Simulation summary

r²SCAN gives Al3BC in P63mc, hexagonal a bulk modulus of 150 GPa.
r2SCAN+rVV10 gives SnO(SeO4) in C2/c a bulk modulus of 62 GPa.
r2SCAN+D4 gives Ta2Te3 (tantalum telluride) in C2/m, monoclinic a bulk modulus of 39 GPa.
r²SCAN predicts that pure-silica chabazite (SiO2) has a bulk modulus of 67 GPa. In experiments on SiO2 (amorphous), the bulk modulus is 38 GPa (293 K).
r²SCAN gives TlBO2 in R-3c, rhombohedral a bulk modulus of 31 GPa.
r2SCAN+rVV10 gives K5Na13Ba9O18 (potassium sodium barium oxide) in P31m, trigonal a bulk modulus of 51 GPa.
r2SCAN+U gives Li4Mg2Mn2Sc3AlO12 in P2, monoclinic a bulk modulus of 145 GPa.
r²SCAN gives Pb2RuO6 (lead ruthenium oxide) in P42/mnm, tetragonal a bulk modulus of 152 GPa.